Simulation summary

Bi3SbTe6, neutral Bi-on-Te antisite (site 2 of 6) in a sheet, 20-atom cell; r2SCAN+rVV10 (remark: doubtful: the moment doesn't fit the electron count, so bands are partly filled on this k-mesh); theoretical widest gap in the density of states around E_F: 0.868 eV; theoretical E_gap (HOMO-LUMO): 0.000 eV